formula, symmetry, case, theory, remark, result
In2Sc3N5, "R-3m, no. 166", (0001)-plane biaxial strain: -1.5%, MACE-MPA-0+D3(BJ) (machine-learned potential), -, strain energy 7.933 meV per atom; mean in-plane stress (negative in compression) -7.429 GPa
Ge2Si3C5, P3m1, +3% biaxial strain in the (0001) plane, GGA-PBE, -, strain energy 30.19 meV per atom; mean in-plane stress (negative in compression) 13.70 GPa
SnZnCdO4, "Imma, no. 74", (010)-plane biaxial strain: -1.6%, GGA-PBEsol, -, strain energy 4.843 meV per atom; mean in-plane stress (negative in compression) -3.593 GPa
InSc3O6, Cm, +3.6% biaxial strain in the (010) plane, PET-MAD-S 1.6 (machine-learned potential), -, strain energy 29.70 meV per atom; mean in-plane stress (negative in compression) 10.27 GPa
WMoO6, P4mm, +1.6% uniaxial strain along [100], GGA-PBEsol, -, strain energy 2.351 meV per atom; uniaxial tensile stress (negative in compression) 3.395 GPa
lithium hexafluoroplatinate(IV) (Li2PtF6), "P42/mnm, no. 136", (001)-plane biaxial strain: +2%, GGA-PBEsol, -, strain energy 1.706 meV per atom; mean in-plane stress (negative in compression) 1.925 GPa
2H-SnS2, P-3m1, +1.2% biaxial strain in the (0001) plane, PBE+D3(BJ), -, strain energy 2.784 meV per atom; mean in-plane stress (negative in compression) 1.675 GPa
IrRuSi4, "R-3m, no. 166", (0001)-plane biaxial strain: +0.5%, PET-MAD-S 1.6 (machine-learned potential), doubtful: it relaxed to a cell whose proportions differ from the given one's by over 8%, strain energy 0.631 meV per atom; mean in-plane stress (negative in compression) 1.308 GPa
GeBi4Te7, "P-3m1, no. 164", (0001)-plane biaxial strain: +2%, vdW-DF-cx, -, strain energy 5.533 meV per atom; mean in-plane stress (negative in compression) 1.292 GPa
PtPdGe, "Pm, no. 6", +1.6% biaxial (010) strain at constant perpendicular cell length, PET-OMAD-S (machine-learned potential), -, strain energy 8.848 meV per atom; mean in-plane stress (negative in compression) 5.793 GPa
tetragonal rutile vanadium dioxide, -, +2.4% biaxial (110) strain at constant perpendicular cell length, PET-OMat-S (machine-learned potential), doubtful: it relaxed to a cell whose proportions differ from the given one's by over 8%, strain energy 19.80 meV per atom; mean in-plane stress (negative in compression) 12.14 GPa
GaAl4P4Sb, "Cm, no. 8", (001)-plane biaxial strain: -4.5%, GGA-PBE, -, strain energy 38.18 meV per atom; mean in-plane stress (negative in compression) -6.266 GPa